Simulation summary

(010) Y$_3$FeAg surface (P2$_1$/m, no. 11), 7.6 Å film by vdW-DF2 → vacuum work function 2.3 eV
(110) TiMo$_2$Al surface (F-43m, no. 216), 6.6 Å film by vdW-DF-cx → vacuum work function 4.2 eV
(11-20) W$_4$Mo$_3$ surface (R3m, no. 160), 4.4 Å film by DFT-PBEsol → vacuum work function 4.6 eV
TaV$_5$C$_4$, (100) film, about 12 Å thick (on the ordered crystal's own axes), with Nb for the outermost V by DFT-r2SCAN → vacuum work function 4.1 eV
(100) Cr$_4$Ru surface (I4/m, no. 87), 12.8 Å film by DFT-HSE06 → vacuum work function 4.3 eV
(101) MnFeAl$_4$ surface (P4/mmm, no. 123), 5.6 Å film by PBEsol+SOC (remark: doubtful) → vacuum work function 4.3 eV
(100) Hf$_3$NiGe$_2$ surface (Pnma, no. 62), 15.9 Å film by HSEsol → vacuum work function 4.3 eV
(110) CoNi$_3$Cu$_2$ surface (P4mm, no. 99), 7.0 Å film by r²SCAN+rVV10 → vacuum work function 4.7 eV
(100) gadolinium cuprate surface (I4/mmm, no. 139), 7.7 Å film by DFT-r2SCAN → vacuum work function 4.6 eV
(001) TaNbC$_2$ surface (I4$_1$/amd, no. 141), 6.7 Å film by DFT-r2SCAN → vacuum work function 3.5 eV
Y5AsSb4 (I4/mmm), (110) surface, 12.1 Å film by DFT-PBEsol → vacuum work function 4.2 eV
FePt3 (P63/mmc), (0001) surface, 8.9 Å film by DFT-r2SCAN → vacuum work function 5.4 eV